Simulation summary

r2SCAN predicts that bøgvadite (Na2Ba2SrAl4F20) has an effective electron mass at 6° to the a direction of 0.54 m_e, an effective electron mass at 6° to the ab-plane normal of 0.58 m_e and an electron effective mass along b of 0.65 m_e.

r2SCAN predicts that monoclinic La3Al4Ge2 (space group C2/m) has a free-carrier plasma frequency of 3.18 eV, an rms band velocity at the Fermi level of 5.38 ×10⁵ m/s, a ρ0λ product of 27.2 ×10⁻¹⁶ Ω m², a lowest plasma frequency ωp of 2.56 eV, an ωp,max of 3.46 eV and a product of bulk resistivity and mean free path (ρ0λ) along the optimal axis of 23.0 ×10⁻¹⁶ Ω m².

r2SCAN gives tetragonal PtCuZn2 (space group P4/mmm) a reflectance at 450 nm of 44 %, a reflectance at 550 nm of 59 %, a reflectance at 633 nm of 77 % and a reflectance at 650 nm of 79 %.

r2SCAN predicts that Ta2NbAl2 (space group P4/mbm) has a CIELAB lightness of 75, a color coordinate a* of -1, a b* coordinate in CIELAB colour space of 0.00 and a chroma in the CIE L*a*b* colour space of 2.

r2SCAN predicts that orthorhombic BaScAsH2 (space group Cmcm) has an atomic volume of 19 A^3/atom.

r²SCAN shifted to the HSE06 gap gives CeRhSb (space group F-43m) a n(0) of 4.80, an electronic dielectric constant of 23.1, a 589 nm refractive index of 2.37, an optical absorption edge at 1 μm⁻¹ (direct transitions only) of 0.96 eV, a calculated absorption onset energy minus bandgap of 0.08 eV and an optical absorption edge at 10 μm⁻¹ (direct transitions only) of 1.05 eV.

r²SCAN+U shifted to the HSE06 gap predicts that monoclinic CsFe2P5O16 (space group Pc) has a n(0) of 1.64, an electronic dielectric constant of 2.70, a 589 nm refractive index of 1.67, a birefringence in the long-wavelength limit of 0.023, a refractive-index anisotropy at 589 nm of 0.026 and an Abbe number of 32.

r²SCAN+rVV10 gives K2CuCl3 (space group Pnma) a Pugh ratio (K/G) of 1.94, a speed of sound (longitudinal) of 3.95 km s⁻¹, a vt of 2.18 km s⁻¹, an average acoustic velocity of 2.43 km s⁻¹, a Debye temperature θD of 248 K and a lower limit of lattice thermal conductivity of 0.54 W/(m K).

r²SCAN+rVV10 predicts that triclinic BiTiAsO5 (space group P-1) has a conduction-band effective mass of 1.50 m_e.

r²SCAN+rVV10 gives K2NpPuSe4 (space group P2/m) a potassium 3p occupation number per atom of 6.0, an occupied K 3p band centre relative to the VBM of -14.47 eV, a neptunium 6d occupation number per atom of 1.9, a neptunium 5f occupation number per atom of 4.2, an occupied Np 5f band centre relative to the VBM of -0.73 eV and a plutonium 6d occupation number per atom of 2.0.

r2SCAN predicts that monoclinic Y2Co (space group C2/m) has a slope of ln(magnetic moment) vs. ln(volume) of 1.42 and an incompressibility K of 48.2 GPa.

r2SCAN gives hexagonal Y3RhPt2Sn3 (space group P-62m) a N_4d(EF) of Y in states/(eV·Y atom) of 0.47, a N_4d(EF) of Rh in states/(eV·Rh atom) of 0.20, a N_5d(EF) of Pt in states/(eV·Pt atom) of 0.15, a N_5s(EF) of Sn in states/(eV·Sn atom) of 0.012 and a N_5p(EF) of Sn in states/(eV·Sn atom) of 0.34.

r2SCAN gives hexagonal Ti4InSnN2 (space group P-6m2) a B0 of 151 GPa.

r2SCAN gives trigonal Rb3AgPd2F9 (space group P-3m1) an average Rb Bader charge of 0.91 e, an average Ag Bader charge of 1.07 e, an average Pd Bader charge of 1.34 e and an average F Bader charge of -0.72 e.

r2SCAN predicts that tetragonal HfTiCu3 (space group P4/nmm) (remark: metallic, and in good metals electrons carry most of the heat) has a Pugh ratio (K/G) of 2.33, a speed of sound (longitudinal) of 4.92 km s⁻¹, a vt of 2.57 km s⁻¹, an average acoustic velocity of 2.88 km s⁻¹, a Debye temperature θD of 351 K and a lower limit of lattice thermal conductivity of 0.94 W/(m K).

r²SCAN+rVV10 gives rhombohedral Ba8Pt3As (space group R-3m) (remark: metallic, and in good metals electrons carry most of the heat) a Pugh ratio (K/G) of 2.60, a speed of sound (longitudinal) of 2.12 km s⁻¹, a vt of 1.07 km s⁻¹, an average acoustic velocity of 1.20 km s⁻¹, a Debye temperature θD of 99 K and a lower limit of lattice thermal conductivity of 0.18 W/(m K).